Calculated properties

| formula | symmetry | method | remark | highest phonon wavenumber at q = 0 (without LO–TO splitting) [cm⁻¹] |
|---|---|---|---|---|
| RuIr5Ga4 | P4/mmm | SevenNet-l3i5 (machine-learned potential) | without LO-TO splitting | 262 |
| Sc4NS | C2/m | PET-OMat-S (machine-learned potential) | without LO-TO splitting | 435 |
| Pt7ZnSi2 | I4/mmm | MACE-MPA-0 (machine-learned potential) | without LO-TO splitting | 365 |
| Hf6VZn5 | Cmmm | SevenNet-0 (machine-learned potential) | without LO-TO splitting | 154 |
| Mn4AuC2As | P-6m2 | DFT-PBEsol | without LO-TO splitting | 635 |
| Y3NbRu4 | P4/mmm | PET-OMat-S (machine-learned potential) | without LO-TO splitting | 247 |
| BeTl2SiTe4 | I-42m | DFT-PBEsol | without LO-TO splitting | 428 |
| Pb4SSe2Te | R3m | PET-OMat-S (machine-learned potential) | without LO-TO splitting | 187 |
| Hf3Rh2PdAl3 | P-62m | PET-OMat-S (machine-learned potential) | without LO-TO splitting | 316 |
| PdAuNiSn2 | P3m1 | DFT-PBEsol | without LO-TO splitting | 213 |
| Mg2HgZn2Se5 | R3m | DFT-PBEsol | without LO-TO splitting | 319 |
| BaSr2Pd | Cmcm | MACE-MPA-0 (machine-learned potential) | without LO-TO splitting | 114 |
| Ta5Nb4Ru | P4/mmm | PET-MAD-S 1.6 (machine-learned potential) | without LO-TO splitting | 199 |
| La2Sc2Sb2P | I4/mmm | PET-OMat-S (machine-learned potential) | without LO-TO splitting | 497 |
| Pb4SnSe2Te3 | Imm2 | MACE-MPA-0 (machine-learned potential) | without LO-TO splitting | 145 |
| Au3Ag5 | I-4m2 | EAM (force field) | without LO-TO splitting | 169 |